First-principles data

Compound  Symmetry  Theory  Remark  Top optical phonon [cm⁻¹]
Al2B3P4As  R3m  PET-OMAD-S (machine-learned potential)  without LO-TO splitting  749
NaFeO<sub>6</sub>Br  P312  r2SCAN  without LO-TO splitting  732
Sn<sub>2</sub>Si<sub>3</sub>C<sub>4</sub>Ge  P3m1  HSE06  without LO-TO splitting  835
CdI2-type nickel(IV) oxide  -  rVV10  doubtful: it relaxed to a cell whose proportions differ from the given one's by over 8%; without LO-TO splitting  617